| compound | symmetry | method | remark | hole conductivity effective mass (directional harmonic mean) [mₑ] |
|---|---|---|---|---|
| Sn3Ge2SiN8 | C2/m | GGA-PBEsol | doubtful | 0.935 |